With HSE, we obtain for Zr2AlIn (Pmmm) an electronic density of states near the Fermi level (within about 0.2 eV) of 0.492 states/eV per atom, an average Fermi velocity of 5.508 10⁵ m/s, an arithmetic mean of the Voigt and Reuss shear moduli of 59.20 GPa, a polycrystalline Young's modulus (Hill) of 149.8 GPa, a Hill-averaged Poisson ratio of 0.265 and a polycrystalline P-wave velocity of 5.311 km/s.
Calculations on A15 vanadium-gallium (Pm-3n) with optB88-vdW yield an electronic density of states near the Fermi level (within about 0.2 eV) of 1.851 states/eV per atom.
With HSE, we obtain for TiAg2In (F-43m) (on the lattice of ZrAg2In) an electronic density of states near the Fermi level (within about 0.2 eV) of 0.517 states/eV per atom and an average Fermi velocity of 3.854 10⁵ m/s.
With LDA, we obtain for Pt2Mo-type VNi2 (+3% uniaxial strain along [001]) an electronic density of states near the Fermi level (within about 0.2 eV) of 0.828 states/eV per atom, an average Fermi velocity of 3.524 10⁵ m/s, a strain-induced change in total energy of 8.088 meV/atom and an axial stress under uniaxial loading (tensile positive) of 7.938 GPa.